1. m-HfO2, Tc on Hf's site, charge -2, spin 1/2, about C1 symmetry, nucleus: Hf with 7 O at 2.03 to 2.27 Å, 3.13 Å from the atom with the most spin: HSE atomic spin population (Voronoi partitioning) 0.000 electrons, d-orbital spin population in the atom's PAW sphere -0.001 electrons
2. Al(CH3)2Cl adsorbed on Al-terminated RuAl(100) precovered with 1.9 chd per nm², 1.61 nm² cell, chd: 1,3-cyclohexadiene: optB88-vdW//rev-vdW-DF2 (remark: the same calculation in rev-vdW-DF2 missed its lab check on clean surfaces) adsorption energy E_ads (negative = bound) -1.87 eV